Simulation summary

According to r²SCAN+D3(BJ)-ATM, the (112̄0) BeZn₃S₂Se₂ surface [No. 160] (9.5 Å film) has an ionization energy of 6.16 eV.